We ran PET-OMat-S (machine-learned potential) on the (100) surface of CoAu2Zn5 (I4/mmm) (9.8 Å film) and found that its surface energy is 1.01 J/m². We ran HSE on the (001) surface plane of Nb2Ti (I4/mmm) (slab thickness = 9.6 Å) (remark: doubtful: it includes the strain energy of another functional's geometry) and found that its surface energy is 2.48 J/m². When the (001) surface plane of Ni2Pt2CoMn (P2/m) (slab thickness = 12.7 Å) is calculated with HSE (remark: doubtful: it includes the strain energy of another functional's geometry), the surface energy is 1.25 J/m². We ran LDA on the (100) surface of MgAuZn2 (I4/mmm) (10.1 Å film) (remark: doubtful: it includes the strain energy of another functional's geometry) and found that its surface energy is 1.24 J/m².